| compound | symmetry | system | functional | remark | result | experimental value |
|---|---|---|---|---|---|---|
| La-Pt-Au-Ga compound LaPtAuGa$_{2}$ | P4/nmm | - | r2SCAN | - | density of states within about 0.2 eV of the Fermi level 0.503 states/eV per atom | - |
| Na2O8IBr | I-4m2 | - | r2SCAN | - | hole mass (harmonic mean over directions) 3.071 m_e | - |
| simple cubic Si | - | - | PET-OMAD-S (machine-learned potential) | - | shear modulus (Hill average) 39.27 GPa; Young's modulus (Hill average) 104.1 GPa; elastic constant C11 240.6 GPa; elastic constant C12 28.63 GPa; elastic constant C44 17.18 GPa; Poisson's ratio (Hill average) 0.325 | Si (Fd-3m): shear modulus = 66.5 GPa, Young's modulus = 160 GPa (300 K, nominal value), Poisson's ratio = 0.223 |
| BiAsS$_{4}$ | I$\bar{4}$ | - | PBEsol | doubtful: the cell is unstable against strain in DFT | Young's modulus (Hill average) 25.80 GPa; Poisson's ratio (Hill average) 0.363; longitudinal speed of sound in a polycrystal 3.064 km/s; transverse speed of sound in a polycrystal 1.422 km/s; elastic Debye temperature 164.5 K | - |
| ZrSeTe | I212121 | - | evGW@r²SCAN | - | computed smallest direct gap 2.891 eV; median energy of the optical transitions 5.353 eV | - |
| RbCuSi$_{2}$ (rubidium copper silicide) | P4$_{2}$/mmc | - | AM05 | without LO-TO splitting | highest zone-center phonon 711 cm-1 | - |
| NaPbLaBr$_{6}$ (sodium lead lanthanum bromide) | P3 | - | vdW-DF2 | doubtful: it includes the strain energy of another functional's geometry | formation energy -1.85 eV/atom | - |
| U-Ir-In compound U$_{2}$Ir$_{2}$In | P4/mbm | - | rev-vdW-DF2+SOC | - | magnetic moment 0.18 μB/atom | - |
| In$_{7}$GaSe$_{4}$S$_{4}$ | P3m1 | at p = 1 GPa | r²SCAN+D3(BJ) | - | electron effective mass 0.17 m_e | - |
| ScV$_{2}$BSi | Cmcm | - | PBE | - | lattice constant a 3.333 Å; lattice constant b 11.64 Å; lattice constant c 7.519 Å | - |
| CoNi2In4 | R-3m | - | r2SCAN | - | computed band gap 0.00 eV | - |
| Ni3N | P6322 | - | RPA@r²SCAN | doubtful: it includes the strain energy of another functional's geometry | formation energy 0.11 eV/atom | - |